Within DFT-PBE, a (010)-oriented surface of ordered Mg$_{0.75}$Zn$_{0.25}$O (space group C2/m, #12) (6.0 Å film) (remark: doubtful: it includes the strain energy of another functional's geometry) is found to have a surface energy of 1.95 J/m2. A (11$\bar{2}$0)-oriented surface of Al$_{2}$NP (space group P3m1, #156) (6.9 Å film) was studied in rSCAN (remark: doubtful: it includes the strain energy of another functional's geometry), where its surface energy equals 0.45 J/m2. The (010) surface of HfZrO4 (space group P21/m) (5.4 Å film) was studied in DFT (LDA) (remark: doubtful: it includes the strain energy of another functional's geometry), where its surface energy equals 2.12 J/m2. The (100) surface of YVO4 (space group I41/amd) (7.1 Å film) was studied in PBE+U (remark: doubtful: it includes the strain energy of another functional's geometry), where its surface energy equals 0.49 J/m2. Within DFT (LDA), a (11$\bar{2}$0)-oriented surface of AgHF$_{2}$ (space group R$\bar{3}$m, #166) (7.4 Å film) (remark: doubtful: it includes the strain energy of another functional's geometry) is found to have a surface energy of 0.30 J/m2. Within PET-OMAD-S (machine-learned potential), the (11-20) surface of LiBC (space group P63/mmc) (5.5 Å film) is found to have a surface energy of 2.94 J/m2. A (11$\bar{2}$0)-oriented surface of In$_{2}$CO (space group P3m1, #156) (7.4 Å film) was studied in DFT-PBE, where its surface energy equals 0.86 J/m2. Within SevenNet-0 (machine-learned potential), a (010)-oriented surface of ordered Ta$_{0.5}$Nb$_{0.5}$ (space group Cmme, #67) (4.7 Å film) is found to have a surface energy of 2.24 J/m2. Within DFT-r2SCAN, the (110) surface of RuNiAl3 (space group I4mm) (4.4 Å film) (remark: doubtful: it includes the strain energy of another functional's geometry) is found to have a surface energy of 1.81 J/m2. The (100) surface of Cu3Sn (space group Pmmn) (8.7 Å film) was studied in DFT (LDA) (remark: doubtful: it includes the strain energy of another functional's geometry), where its surface energy equals 1.30 J/m2. Within optB88-vdW, a (11$\bar{2}$0)-oriented surface of ordered Cd$_{0.8}$Zn$_{0.2}$Te (space group R3m, #160) (4.5 Å film) (remark: doubtful: it includes the strain energy of another functional's geometry) is found to have a surface energy of 0.28 J/m2. A (11$\bar{2}$0)-oriented surface of HfC (space group P6$_{3}$mc, #186) (9.4 Å film) was studied in DFT-PBE (remark: doubtful: it includes the strain energy of another functional's geometry), where its surface energy equals 1.87 J/m2. In experiments on HfC (phase not stated), the mean surface energy is 1.825 J/m² (1773 K, multiphase equilibrium).